Relaxed structures from a DFT study of In on Si's site near the interface of amorphous SiO2 on amorphous InGaZnO4

They can include metastable forms and reference structures, such as a clean host or a free molecule. Learned potentials proposed many of the starting structures, and made any amorphous part.

A periodic cell (Ga40In41O300Si69Zn40, charge +1, net moment 2 μB), relaxed in HSE06:
490
Lattice="11 11 0 -11 11 0 0 0 26.3236" pbc="T T T"
O -4.127 4.54 0.012
O 4.736 10.305 0.048
O -4.133 15.548 0.046
Si -1.719 10.063 0.089
Si 9.309 10.086 0.086
O -6.304 10.315 0.083
O -3.41 9.957 0.191
O 7.618 9.967 0.163
O -1.271 11.537 0.378
O 9.744 11.557 0.411
O -4.31 12.896 0.42
O 6.695 12.889 0.389
O 1.56 7.484 0.532
O 4.636 14.762 0.548
O 1.561 18.481 0.514
Zn 0.442 5.801 0.559
Zn -2.17 13.138 0.579
Zn 8.826 13.157 0.579
O -6.378 14.777 0.57
Zn 0.443 16.81 0.584
O 2.131 2.49 0.702
Ga -4.758 11.155 0.701
Ga 6.264 11.151 0.709
O 2.179 13.485 0.734
O -8.946 10.419 0.797
O 2.107 10.423 0.828
In -5.604 5.788 0.916
In 5.394 5.815 0.933
O -1.457 6.038 1
O -1.461 17.05 1.021
O -4.328 7.429 1.122
O 6.66 7.465 1.118
O -1.014 9.05 1.171
O -1.006 20.057 1.163
Zn 2.997 3.872 1.94
In -2.36 7.586 1.893
Ga 0.94 8.742 1.905
In -2.373 18.614 1.882
Ga 0.935 19.757 1.873
Zn 3.016 14.87 1.972
O -1.945 3.23 2.167
O 1.057 4.744 2.177
In -9.129 12.011 2.175
In 1.916 12.003 2.204
O -1.921 14.232 2.154
O 1.074 15.738 2.182
O -4.958 10.799 2.471
O 6.05 10.797 2.48
O 4.318 5.437 2.685
Zn -6.409 9.404 2.668
Zn 4.617 9.402 2.731
O 4.337 16.415 2.681
O -8.284 8.48 2.82
Ga -0.287 14.616 2.845
Ga -0.316 3.635 2.856
O 2.721 8.478 2.854
O -0.024 7.508 3.099
O -10.27 10.273 3.118
O 0.744 10.262 3.144
O -0.011 18.511 3.076
O -5.002 13.874 3.18
O 6.006 13.86 3.2
O 0.449 2.042 3.324
O -7.506 10.952 3.303
O 0.459 13.018 3.313
O 3.508 10.949 3.364
O -7.871 13.538 3.391
Zn -3.142 13.524 3.422
O 3.138 13.54 3.448
Zn 7.869 13.52 3.471
O -2.83 8.549 3.666
O 8.174 8.574 3.66
Zn 3.669 18.013 3.73
Zn 3.67 7.011 3.773
Zn -3.585 10.308 3.811
Zn 7.419 10.328 3.849
Ga -5.444 15.541 3.794
Ga 5.571 15.531 3.807
Zn 0.83 5.922 3.862
O -3.983 16.652 3.917
Zn 0.828 16.932 3.865
O -3.971 5.644 3.957
In -5.977 12.22 3.956
In 5.039 12.222 4.015
Ga -8.767 9.867 4.134
O -5.858 8.246 4.229
Ga 2.243 9.852 4.168
O -2.439 11.861 4.183
O 8.561 11.866 4.244
O 5.14 8.243 4.284
O -0.653 4.574 4.483
O -0.615 15.54 4.481
In -0.36 0.643 4.648
In -0.359 11.629 4.636
In -1.037 8.178 4.79
In -1.019 19.204 4.757
Zn -4.162 7.43 4.857
Zn 6.852 7.431 4.86
O 2.431 17.153 4.928
O 2.403 6.178 4.962
Ga -8.461 13.227 5.119
O -4.815 10.928 5.239
Ga 2.555 13.205 5.172
O 6.179 10.92 5.27
In -2.552 15.978 5.323
In -2.583 4.992 5.411
O -9.26 11.573 5.363
O 1.72 11.573 5.42
O -6.246 15.623 5.454
O 4.77 15.588 5.462
O -3.671 14.223 5.56
O 7.314 14.202 5.601
O -8.366 9.033 5.686
O 2.604 9.037 5.736
O -0.547 9.883 5.738
O -0.444 20.87 5.726
O -6.76 12.894 5.83
O -2.371 17.976 5.824
O -2.4 7.009 5.904
Zn -5.956 9.339 5.912
O 4.244 12.877 5.91
Zn 5.079 9.351 5.981
O 0.21 18.051 6.094
O 1.855 3.585 6.189
O 0.177 7.078 6.165
O -0.876 1.899 6.3
Zn -0.118 3.694 6.292
Ga 3.129 4.983 6.298
In -3.084 12.261 6.255
O -0.91 12.883 6.288
O 1.878 14.569 6.267
Zn -0.121 14.67 6.301
Ga 3.156 15.996 6.275
In 7.944 12.285 6.354
Ga 1.895 7.54 6.541
Ga 1.913 18.552 6.508
Ga -5.332 14.588 6.707
Ga 5.662 14.552 6.747
O -4.778 7.98 6.926
O 6.258 7.982 6.959
In -9.001 10.519 7.216
O -1.525 4.822 7.302
In 2.004 10.503 7.277
O -1.545 15.81 7.277
O 3.003 17.395 7.442
O 2.973 6.378 7.475
O -6.734 10.167 7.506
O -2.881 10.593 7.495
O 8.189 10.556 7.466
Ga -6.479 11.991 7.534
O -4.865 12.895 7.487
Ga -0.989 17.67 7.472
Ga -0.996 6.681 7.556
Zn -0.998 9.902 7.614
O 4.257 10.167 7.57
Ga 4.51 11.988 7.644
O 6.133 12.866 7.6
Zn -0.944 20.865 7.602
O -4.385 4.946 7.669
O -4.413 15.946 7.685
Ga -3.505 8.9 7.852
Ga 7.545 8.891 7.891
O -7.016 14.901 7.887
O 4.011 14.913 7.897
O -8.213 12.27 8.119
O 1.599 8.651 8.224
O 2.749 12.276 8.21
O 1.632 19.666 8.182
Zn -0.611 1.7 8.325
Zn -0.619 12.693 8.308
O -1.768 19.162 8.255
Zn -5.306 6.643 8.361
Zn 5.706 6.674 8.387
O -1.811 8.196 8.37
O -10.661 11.02 8.437
O -2.507 13.251 8.44
O 8.502 13.253 8.43
Ga 2.401 14.05 8.437
Ga 2.432 2.991 8.519
O 0.306 11.009 8.472
Ga -2.999 15.075 8.547
Ga -3.007 4.048 8.579
O 0.562 14.29 8.722
O 0.61 3.282 8.773
O 0.361 17.215 8.77
O 0.34 6.222 8.851
Ga -4.151 12.51 9.221
In 2.31 6.996 9.429
Ga 6.811 12.522 9.387
In 2.294 18.004 9.39
O -6.635 7.654 9.487
O 4.37 7.652 9.507
O -4.154 9.081 9.583
O 6.88 9.148 9.603
In -6.245 9.636 9.632
O -5.834 11.689 9.56
Ga -0.212 15.726 9.62
Ga -0.184 4.699 9.687
In 4.783 9.629 9.727
O 5.041 11.73 9.669
Zn 4.834 15.099 9.823
Zn -6.163 15.152 9.78
O -2.027 4.871 9.934
O -4.382 14.296 9.868
O 6.643 14.337 9.921
O -2.05 15.892 9.924
Zn 0.939 9.664 10.009
Zn 0.994 20.723 9.984
O 3.118 14.053 10.236
O -7.798 13.996 10.274
O -4.716 6.12 10.42
O -4.703 17.134 10.411
O 3.505 5.574 10.6
O 3.468 16.588 10.561
O 2.878 10.112 10.741
O -3.283 11.626 10.713
In -2.465 9.161 10.759
O -8.025 10.214 10.79
O 7.692 11.764 10.802
In 8.41 9.76 10.859
O -0.74 10.283 10.88
O 10.379 10.407 10.863
In 3.132 12.127 10.922
O 1.406 8.008 11.138
O 1.418 19.05 11.09
Ga -3.091 5.769 11.191
In -7.549 12.176 11.183
Ga -3.053 16.89 11.175
Ga -6.229 6.73 11.3
O 0.497 15.972 11.311
O 0.574 4.963 11.363
Ga 4.809 6.731 11.358
O -1.38 13.404 11.412
O -1.155 2.509 11.463
Zn 2.408 4.245 11.538
Zn 2.344 15.301 11.504
O -2.045 7.229 11.63
In -3.423 13.713 11.718
O -2.014 18.302 11.657
In 7.799 13.651 11.806
Ga -0.279 0.929 11.886
Ga -0.435 11.867 11.86
O 1.269 12.493 11.876
O -5.433 13.039 12.021
O 1.433 1.613 12.054
O -6.255 8.444 12.088
O 4.785 8.511 12.054
O 5.775 13.527 12.346
In 0.153 17.921 12.342
In 0.302 6.85 12.454
O -3.445 15.639 12.508
O -3.352 4.622 12.586
Zn -0.517 14.84 12.56
Zn -0.416 3.847 12.657
In -8.288 8.934 12.727
In 2.725 8.966 12.732
O -3.454 9.383 12.668
O 7.602 9.557 12.748
O 3.621 12.159 12.996
O 4.702 5.723 13.106
O 4.611 16.736 13.068
O -7.314 12.034 13.346
O 2.301 6.847 13.395
Zn -3.086 11.063 13.397
O 10.002 11.08 13.426
O 2.524 15.185 13.417
O 2.212 17.863 13.363
O 2.561 4.168 13.462
Zn -2.462 7.8 13.545
Ga -5.241 9.055 13.546
Ga 5.758 9.288 13.503
O -1.13 11.022 13.477
Si -5.767 12.52 13.521
Si 5.12 12.57 13.507
Zn -2.471 18.993 13.502
O -0.621 8.356 13.642
O -0.838 16.548 13.617
O -0.747 5.515 13.693
O -4.978 11.046 13.739
O 5.951 11.18 13.66
Zn 7.956 11.23 13.717
O -3.1 12.886 13.703
O -0.57 19.413 13.655
O -9.587 10.116 13.805
O 1.312 10.104 13.766
Si 3.249 5.608 13.903
In 5.974 15.225 13.876
Si 3.153 16.634 13.872
In 1.952 13.094 13.955
O 8.274 13.111 14.011
O -0.006 13.695 13.952
In 1.964 2.096 14.067
O -0.091 2.7 14.181
Si -0.199 9.818 14.197
In -4.681 15.426 14.171
Si -0.133 20.884 14.157
O -4.242 7.728 14.426
O 6.709 8.007 14.478
O -6.851 9.202 14.547
O 4.071 9.275 14.485
O -5.602 13.681 14.59
O 5.07 13.57 14.743
Si -1.49 2.535 14.997
In -1.623 13.391 15.099
Si -1.422 16.49 15.127
Si -1.183 5.433 15.256
O -2.44 15.242 15.254
O -2.336 17.828 15.42
O -4.586 5.27 15.515
O 3.479 5.625 15.496
O -2.288 6.617 15.506
O 3.438 16.657 15.461
O -1.853 4.007 15.58
Si -3.937 6.686 15.67
O -0.698 9.857 15.742
O -4.755 16.667 15.691
Si -3.959 18.025 15.727
O -0.671 20.99 15.699
O 2.086 12.979 15.944
O -8.821 13.078 16.033
Si -6.887 9.716 16.105
Si 4.047 9.698 16.069
O -0.183 16.412 16.148
O -1.252 1.511 16.214
O 0.12 5.661 16.159
O -5.558 10.611 16.304
O 5.379 10.583 16.289
O 2.728 10.5 16.495
O -8.191 10.563 16.493
O 7.891 10.773 16.541
O -1.072 12.328 16.629
O -3.052 10.655 16.702
Si 9.501 10.981 16.669
Si -1.431 10.796 16.855
Si 3.696 5.133 17.023
Si 3.55 16.117 16.99
O -4.36 7.36 17.062
O 4.199 8.438 17.057
O -6.754 8.489 17.128
Si 2.444 11.984 17.125
O -6.487 14.748 17.055
O 4.363 14.748 17.058
O 6.718 7.675 17.16
Si -8.473 12.027 17.169
Si -4.459 11.158 17.338
Si 6.486 11.196 17.272
O -4.629 12.773 17.419
O 6.286 12.797 17.377
O 2.032 15.941 17.543
Si 0.471 16.354 17.614
O 2.2 4.971 17.652
Si 0.673 5.501 17.661
Si -5.752 7.479 17.886
Si 5.268 7.576 17.906
Si 4.928 13.524 17.918
O 4.399 17.116 17.949
O 4.559 6.133 17.969
O -7.157 12.441 18.035
O 3.77 12.406 17.974
Si -5.971 13.534 17.968
O 9.977 10.73 18.177
O -9.677 11.908 18.231
O 1.285 11.887 18.239
O 0.617 6.988 18.306
O -0.926 10.44 18.347
O 0.384 17.84 18.27
O -0.311 4.517 18.496
O -0.396 15.306 18.49
O -4.648 10.556 18.821
O 6.385 10.586 18.77
Si -0.032 0.678 19.041
Si -0.011 11.555 19.112
O -0.867 2.042 19.272
O -5.265 8.041 19.332
O 5.645 8.139 19.38
O -0.924 12.863 19.409
O -5.595 14.095 19.439
O 5.3 14.064 19.403
O 2.462 18.968 19.56
O 2.607 8.138 19.66
Si 0.996 18.278 19.692
Si -0.616 3.549 19.755
Si 1.185 7.367 19.757
Si -0.64 14.391 19.8
Si -5.234 9.561 19.935
Si 5.814 9.658 19.953
O -6.792 9.839 20.284
O -10.688 10.981 20.443
O 0.045 19.35 20.443
O 3.139 3.938 20.457
O 4.307 9.997 20.458
O 0.453 10.959 20.529
O 3.115 15.091 20.453
O -1.88 4.068 20.645
O 1.414 5.991 20.555
O 0.182 8.328 20.581
O 1.162 16.945 20.58
O 0.665 3.496 20.724
O 0.687 14.39 20.714
Si -6.279 14.82 20.692
Si 4.685 14.82 20.667
O -1.869 14.987 20.694
Si -7.777 8.679 20.809
O 5.257 5.334 20.893
O 5.339 16.289 20.884
Si 3.335 8.806 20.951
Si 1.804 4.541 21.106
Si 1.724 15.537 21.111
O -4.419 9.752 21.302
O 6.723 9.802 21.27
Si 0.547 20.645 21.296
Si 0.641 9.647 21.419
O -7.02 7.528 21.67
O -8.903 9.41 21.699
O 4.064 7.622 21.787
O 2.185 9.461 21.87
O 4.92 13.947 22.007
O -6.02 13.979 22.041
Si -6.004 6.341 22.059
Si 5.022 6.372 22.104
Si -2.209 3.939 22.223
Si -2.169 14.916 22.277
O 6.482 6.931 22.445
O -4.587 6.974 22.459
O 7.509 14.001 22.474
O -3.451 13.992 22.569
O 1.94 4.714 22.698
O 1.879 15.707 22.703
O -0.22 20.798 22.684
O -2.142 8.008 22.817
O -0.21 9.789 22.76
Si -4.305 10.345 22.814
Si 6.734 10.357 22.805
O -2.515 5.387 22.924
O -4.952 11.818 22.946
O 6.053 11.816 22.926
O -2.114 19.02 22.854
O -0.886 3.416 22.986
Si -4.888 13.415 23.031
Si 6.086 13.415 22.983
O -0.837 14.397 23.024
O -2.446 16.384 22.955
O -2.714 10.562 23.075
O 8.308 10.589 23.137
Si -3.178 6.844 23.19
Si -3.13 17.835 23.213
O 4.35 16.504 23.313
O 4.386 5.536 23.366
Si -1.618 9.434 23.404
Si 9.412 9.455 23.413
O 6.066 9.342 23.845
Si 2.93 5.037 23.912
O -4.953 9.364 23.896
Si 2.902 16.026 23.892
O -5.224 13.908 24.54
O 5.782 13.916 24.498
Si -0.467 3.448 24.55
Si -0.448 14.441 24.594
O 2.377 17.314 24.74
O 0.702 2.365 24.801
O 2.958 3.664 24.784
O 2.371 6.312 24.761
O -3.419 6.87 24.805
O 2.946 14.662 24.779
O -3.402 17.869 24.823
O 0.705 13.35 24.872
O -1.39 9.361 24.993
O -1.3 20.408 24.992
O -0.139 4.939 25.148
O -8.177 9.065 25.072
O 2.819 9.07 25.086
O -8.069 11.895 25.106
O 2.951 11.898 25.122
O -0.124 15.931 25.189
O -1.891 3.183 25.315
O -1.891 14.187 25.332
Si 2.208 2.348 25.409
Si 2.226 13.347 25.438
In -4.789 8.404 25.637
In 6.204 8.427 25.62
In -2.307 5.263 25.657
Si 2.756 7.564 25.718
In -2.306 16.257 25.687
Si 2.759 18.558 25.705
Si -7.887 10.46 25.888
Si 3.14 10.461 25.897
Si -5.069 14.223 26.113
Si 5.939 14.214 26.076
O -6.687 7.274 26.19
O 4.312 7.282 26.191

A periodic cell (Ga40In41O300Si69Zn40, net moment 1 μB), relaxed in HSE06:
490
Lattice="11 11 0 -11 11 0 0 0 26.3236" pbc="T T T"
O -4.123 4.541 0.007
O 4.751 10.304 0.033
O -4.133 15.546 0.019
Si -1.715 10.064 0.093
Si 9.308 10.078 0.094
O -6.283 10.311 0.053
O -3.404 9.956 0.191
O 7.618 9.965 0.172
O -1.27 11.54 0.372
O 9.747 11.552 0.401
O -4.308 12.893 0.401
O 6.703 12.888 0.389
O 1.564 7.485 0.528
O 4.643 14.758 0.547
O 1.555 18.481 0.516
Zn 0.443 5.802 0.573
Zn -2.175 13.138 0.594
Zn 8.832 13.152 0.581
O -6.372 14.772 0.56
Zn 0.442 16.804 0.594
O 2.144 2.489 0.705
Ga -4.753 11.155 0.704
Ga 6.267 11.152 0.717
O 2.188 13.487 0.735
O -8.92 10.429 0.798
O 2.124 10.433 0.821
In -5.604 5.785 0.925
In 5.398 5.805 0.933
O -1.458 6.044 0.995
O -1.462 17.043 1.019
O -4.335 7.429 1.121
O 6.664 7.453 1.12
O -1.01 9.051 1.172
O -1.007 20.05 1.171
In -2.365 7.591 1.887
Ga 0.943 8.73 1.914
In -2.37 18.603 1.891
Ga 0.931 19.738 1.892
Zn 2.994 3.869 1.956
Zn 2.999 14.872 1.986
O -1.96 3.232 2.164
O 1.053 4.736 2.179
In -9.119 12.007 2.183
In 1.915 12.002 2.205
O -1.944 14.224 2.169
O 1.059 15.73 2.188
O -4.957 10.792 2.469
O 6.048 10.789 2.482
O 4.314 5.422 2.679
Zn -6.397 9.391 2.696
Zn 4.616 9.397 2.739
O 4.317 16.402 2.677
Ga -0.322 3.623 2.848
O -8.289 8.468 2.822
O 2.723 8.474 2.852
Ga -0.306 14.608 2.852
O -0.021 7.494 3.089
O 0.75 10.257 3.132
O -0.026 18.497 3.083
O 0.732 21.26 3.113
O 5.992 13.841 3.195
O -5.014 13.86 3.172
O 0.418 2.015 3.287
O -7.499 10.939 3.308
O 0.442 13.005 3.299
O 3.508 10.946 3.358
O -7.887 13.527 3.402
Zn -3.15 13.521 3.465
O 3.122 13.537 3.455
Zn 7.858 13.507 3.466
O -2.831 8.557 3.65
O 8.173 8.574 3.658
Zn 3.655 18.001 3.741
Zn 3.669 7.002 3.766
Zn -3.588 10.307 3.827
Ga -5.449 15.526 3.795
Ga 5.552 15.512 3.802
O -3.988 5.62 3.922
Zn 0.819 5.909 3.887
Zn 7.409 10.319 3.861
O -3.989 16.64 3.91
Zn 0.809 16.917 3.885
In -5.974 12.208 3.972
In 5.032 12.211 4.027
Ga -8.768 9.861 4.135
O -5.864 8.222 4.234
Ga 2.241 9.855 4.173
O -2.442 11.85 4.211
O 8.552 11.858 4.248
O 5.141 8.23 4.279
O -0.654 4.55 4.475
O -0.633 15.534 4.482
In -0.363 0.636 4.645
In -0.36 11.619 4.635
Zn -4.165 7.41 4.841
In -1.041 8.168 4.777
In -1.03 19.196 4.769
Zn 6.845 7.423 4.856
O 2.419 17.138 4.934
O 2.413 6.167 4.954
Ga -8.446 13.223 5.146
O -4.834 10.901 5.237
Ga 2.55 13.203 5.184
O 6.161 10.9 5.274
O -9.258 11.57 5.349
In -2.575 15.976 5.343
In -2.589 4.97 5.378
O 1.729 11.561 5.411
O -3.676 14.2 5.542
O -6.246 15.611 5.453
O 4.758 15.58 5.46
O 7.302 14.189 5.594
O -8.378 9.017 5.682
O 2.635 9.028 5.728
O -0.477 9.854 5.718
O -0.427 20.861 5.725
O -2.411 6.979 5.83
O -6.738 12.911 5.846
O -2.395 17.98 5.818
Zn -5.953 9.327 5.932
O 4.241 12.877 5.912
Zn 5.052 9.335 5.989
O 0.19 7.039 6.125
O 0.196 18.039 6.101
O 1.848 3.593 6.181
O -0.879 1.886 6.3
Zn -0.122 3.681 6.298
Ga 3.135 4.98 6.301
In -3.064 12.266 6.301
O -0.882 12.87 6.287
O 1.865 14.565 6.273
Zn -0.132 14.668 6.307
Ga 3.149 15.989 6.288
In 7.942 12.283 6.364
Ga 1.9 7.536 6.529
Ga 1.899 18.545 6.518
Ga -5.353 14.543 6.706
Ga 5.654 14.552 6.751
O -4.777 7.961 6.918
O 6.241 7.977 6.965
In -9.013 10.506 7.207
O -1.535 4.81 7.278
In 1.998 10.493 7.277
O -1.545 15.809 7.261
O 8.201 10.536 7.438
O 2.99 17.39 7.45
O 3 6.387 7.466
Ga -0.97 6.646 7.531
O -6.765 10.163 7.506
O -2.84 10.551 7.457
O -4.856 12.857 7.506
Ga -0.988 17.651 7.492
Zn -0.966 9.849 7.592
O 4.249 10.169 7.583
Ga -6.497 11.988 7.581
O 6.124 12.861 7.601
Zn -0.939 20.838 7.602
O -4.395 4.945 7.664
Ga 4.496 11.991 7.653
O -4.418 15.926 7.652
Ga -3.48 8.866 7.835
Ga 7.534 8.885 7.888
O -7.029 14.89 7.89
O 3.998 14.906 7.898
O -8.263 12.288 8.052
O 1.585 8.635 8.194
O 2.732 12.277 8.191
O 1.613 19.658 8.178
Zn -0.623 1.685 8.328
O -1.791 8.152 8.261
Zn -0.632 12.673 8.316
O -1.78 19.146 8.257
Zn -5.287 6.668 8.391
Zn 5.69 6.654 8.375
O -10.671 11.005 8.443
O -2.506 13.254 8.399
O 8.49 13.256 8.429
Ga 2.387 14.043 8.448
Ga 2.41 2.989 8.525
O 0.298 10.987 8.479
Ga -3.026 15.049 8.547
Ga -3.015 4.058 8.573
O 0.585 3.269 8.768
O 0.367 6.183 8.817
O 0.552 14.274 8.751
O 0.363 17.198 8.782
Ga -4.168 12.454 9.271
In 2.305 6.998 9.419
Ga 6.785 12.54 9.396
In 2.291 18.009 9.398
O -6.652 7.677 9.496
O 4.362 7.666 9.509
O -4.177 9.091 9.538
O -5.946 11.729 9.539
O 6.873 9.193 9.593
Ga -0.212 15.714 9.648
Ga -0.192 4.689 9.69
In 4.767 9.645 9.738
In -6.265 9.663 9.653
O 5.024 11.748 9.681
Zn -6.18 15.121 9.788
Zn 4.815 15.113 9.825
O -2.033 4.883 9.92
O -4.4 14.29 9.852
O 6.624 14.356 9.913
O -2.051 15.891 9.892
Zn 0.913 9.686 10.033
Zn 1.002 20.758 10.01
O 3.105 14.053 10.243
O -7.842 14.008 10.278
O -4.694 6.167 10.413
O -4.692 17.164 10.387
O 3.514 5.578 10.595
O 3.487 16.591 10.566
O -3.318 11.68 10.701
In -2.637 9.652 10.787
In 8.403 9.808 10.839
O 2.866 10.138 10.757
O -8.04 10.254 10.848
O 7.686 11.806 10.811
O 10.373 10.445 10.875
O -0.697 10.353 10.958
In 3.126 12.146 10.98
O 1.4 8.023 11.111
Ga -3.046 16.878 11.145
O 1.418 19.073 11.086
Ga -3.049 5.861 11.178
Ga -6.214 6.757 11.301
Ga 4.814 6.752 11.329
In -7.546 12.219 11.25
O 0.499 16.003 11.333
O 0.559 4.991 11.359
O -1.155 2.549 11.468
Zn 2.387 4.279 11.542
Zn 2.339 15.313 11.512
O -1.959 7.259 11.627
O -1.349 13.49 11.587
O -2.019 18.297 11.647
In -3.424 13.611 11.675
In 7.797 13.715 11.782
Ga -0.281 0.97 11.896
Ga -0.423 11.927 11.925
O 1.282 12.567 11.957
O -5.51 13.079 12.046
O 1.428 1.641 12.089
O -6.262 8.469 12.087
O 4.781 8.528 12.052
In 0.144 17.958 12.329
In 0.169 6.927 12.37
O 5.782 13.556 12.35
O -3.429 15.596 12.439
O -3.349 4.676 12.558
Zn -0.518 14.913 12.644
Zn -0.444 3.904 12.668
In 2.706 8.945 12.74
O -3.46 9.394 12.672
O 7.589 9.589 12.723
In -8.286 8.943 12.753
O 3.637 12.197 13.038
O 4.718 5.732 13.099
O 4.623 16.773 13.074
O 2.298 6.862 13.359
O 9.994 11.123 13.435
O 2.554 15.206 13.421
O 2.208 17.877 13.368
O 2.58 4.19 13.469
Zn -2.474 7.875 13.471
Ga -5.246 9.103 13.544
Ga 5.752 9.318 13.498
O -7.336 12.19 13.48
Si -5.742 12.451 13.523
Si 5.14 12.611 13.526
Zn -2.482 19.023 13.467
Zn -3.072 11.046 13.588
O -1.079 11.122 13.575
O -0.849 16.632 13.643
O -0.59 19.455 13.639
O -0.741 5.555 13.708
O -0.623 8.417 13.68
O -5.045 11.003 13.726
O 5.957 11.209 13.683
Zn 7.954 11.274 13.676
O -9.597 10.138 13.806
O 1.346 10.119 13.788
O -3.147 12.995 13.794
Si 3.249 5.644 13.885
In 6.004 15.274 13.874
Si 3.166 16.66 13.875
In 1.965 13.142 13.996
O 8.257 13.156 14.008
In 1.914 2.164 14.107
O 0.044 13.851 14.097
In -4.614 15.502 14.102
O -0.121 2.746 14.192
Si -0.171 9.87 14.23
Si -0.141 20.917 14.154
O -4.232 7.772 14.432
O 6.718 8.036 14.465
O 4.078 9.277 14.496
O -6.89 9.165 14.569
O -5.166 13.56 14.589
O 5.112 13.616 14.758
Si -1.519 2.577 15.006
In -1.588 13.483 15.179
Si -1.408 16.568 15.158
Si -1.186 5.475 15.265
O -2.426 15.323 15.291
O -4.578 5.32 15.519
O 3.482 5.657 15.482
O -2.275 6.656 15.55
O 3.442 16.671 15.468
O -2.328 17.896 15.461
O -1.871 4.049 15.59
Si -3.922 6.736 15.669
Si 7.044 7.061 15.722
O -4.749 16.697 15.656
O -0.669 21.022 15.7
O -0.642 9.904 15.791
O 2.103 12.983 15.983
Si -6.911 9.71 16.109
Si 4.043 9.693 16.078
O -8.867 13.103 16.08
O -1.28 1.543 16.218
O 0.132 5.661 16.164
O -0.163 16.479 16.169
O -5.579 10.603 16.316
O 5.376 10.573 16.313
O 2.733 10.498 16.523
O -8.203 10.581 16.504
O 7.889 10.779 16.554
O -3.057 10.653 16.664
Si 9.495 11.008 16.668
O -1.123 12.364 16.694
Si -1.439 10.816 16.872
Si 3.709 5.131 16.994
O -6.471 14.736 16.974
Si 3.561 16.128 16.994
O -4.365 7.407 17.063
O 4.18 8.426 17.064
O 4.355 14.747 17.071
O 6.702 7.692 17.157
O -6.78 8.504 17.163
Si -8.486 12.037 17.189
Si 2.447 11.979 17.155
Si -4.461 11.147 17.326
Si 6.485 11.194 17.283
O -4.629 12.764 17.419
O 6.278 12.794 17.389
O 2.221 4.96 17.64
O 2.044 15.962 17.559
Si 0.488 16.385 17.631
Si 0.694 5.5 17.656
Si -5.754 7.494 17.889
Si 5.258 7.571 17.907
Si -5.967 13.545 17.94
Si 4.925 13.527 17.932
O 4.58 6.111 17.957
O 3.767 12.409 18.013
O -7.16 12.465 18.037
O 4.416 17.12 17.953
O 9.977 10.751 18.176
O 0.652 6.987 18.305
O -9.663 11.9 18.281
O 1.274 11.871 18.258
O 0.401 17.865 18.299
O -0.968 10.461 18.379
O -0.288 4.526 18.506
O -0.387 15.329 18.494
O -4.618 10.547 18.814
O 6.395 10.583 18.781
Si -0.04 0.687 19.058
Si -0.03 11.565 19.13
O -0.869 2.056 19.277
O -5.268 8.041 19.345
O 5.637 8.133 19.382
O -0.923 12.886 19.429
O 5.316 14.077 19.41
O -5.596 14.151 19.395
O 2.481 18.994 19.581
O 2.631 8.131 19.673
Si 1.021 18.297 19.716
Si -0.607 3.56 19.76
Si 1.205 7.367 19.759
Si -0.633 14.415 19.805
Si -5.212 9.562 19.935
Si 5.823 9.651 19.958
O -6.763 9.864 20.298
O 3.141 3.936 20.454
O 4.32 10.001 20.47
O -10.729 10.992 20.471
O 0.432 10.97 20.549
O 3.122 15.08 20.457
O 0.066 19.359 20.475
O 1.421 5.993 20.563
O 0.2 8.334 20.573
O 1.195 16.96 20.596
O 0.671 3.496 20.733
O -1.868 4.085 20.653
O 0.691 14.41 20.72
Si -6.274 14.837 20.672
Si 4.694 14.829 20.673
O -1.859 15.016 20.702
Si -7.756 8.711 20.824
O 5.246 5.354 20.887
O 5.327 16.307 20.887
Si 3.347 8.812 20.963
Si 1.811 4.541 21.11
Si 1.739 15.543 21.119
O -4.387 9.75 21.297
O 6.737 9.787 21.272
Si 0.557 20.663 21.318
Si 0.646 9.651 21.422
O -7.012 7.557 21.693
O -8.884 9.459 21.7
O 4.073 7.636 21.813
O 2.192 9.477 21.867
O -5.992 13.979 22.006
O 4.936 13.957 22.011
Si -6.002 6.357 22.066
Si 5.028 6.379 22.112
Si -2.198 3.946 22.23
Si -2.156 14.924 22.286
O 6.495 6.924 22.444
O -4.578 6.976 22.457
O 7.523 14.003 22.475
O -3.436 13.996 22.568
O 1.953 4.713 22.7
O 1.892 15.706 22.71
O -0.195 20.792 22.717
O -2.137 8.009 22.821
O -0.194 9.771 22.771
Si -4.285 10.345 22.809
Si 6.751 10.354 22.803
O -2.104 19.02 22.849
O -2.509 5.39 22.938
O -4.937 11.819 22.927
O 6.07 11.815 22.914
O -0.874 3.422 22.991
Si -4.876 13.415 23.016
Si 6.101 13.414 22.983
O -0.827 14.397 23.03
O -2.435 16.386 22.977
O -2.694 10.567 23.075
O 8.327 10.59 23.129
Si -3.175 6.848 23.199
Si -3.122 17.841 23.221
O 4.356 16.517 23.32
O 4.397 5.532 23.369
Si -1.608 9.432 23.41
Si 9.422 9.451 23.421
O 6.088 9.34 23.847
Si 2.939 5.04 23.916
O -4.932 9.363 23.888
Si 2.91 16.034 23.901
O -5.228 13.904 24.521
O 5.795 13.909 24.499
Si -0.457 3.451 24.557
Si -0.438 14.439 24.602
O 2.376 17.321 24.741
O 0.712 2.367 24.805
O 2.964 3.667 24.787
O 2.379 6.319 24.754
O -3.42 6.876 24.811
O 2.958 14.669 24.785
O -3.395 17.879 24.828
O 0.72 13.349 24.871
O -1.383 9.359 24.998
O -1.309 20.393 25.002
O -8.176 9.066 25.073
O 2.829 9.073 25.083
O -8.057 11.899 25.1
O 2.968 11.905 25.116
O -0.13 4.941 25.154
O -0.115 15.929 25.192
O -1.882 3.183 25.318
O -1.878 14.182 25.341
Si 2.219 2.35 25.414
Si 2.24 13.351 25.44
In -4.8 8.415 25.643
In 6.205 8.431 25.631
In -2.305 5.264 25.657
Si 2.762 7.567 25.718
In -2.301 16.255 25.682
Si 2.756 18.562 25.711
Si -7.874 10.464 25.884
Si 3.152 10.466 25.892
Si -5.068 14.219 26.096
Si 5.947 14.212 26.078
O -6.691 7.272 26.196
O 4.316 7.281 26.193
